Calculated properties

## LiYF4 in I41/a, (001) surface, 10.7 Å film
r²SCAN+SOC results
ionization potential (IP): 9.20 eV

## Cu2Al in P-3m1, #164, (11-20) facet, 8.2 Å film
DFT (LDA) results
vacuum work function: 4.88 eV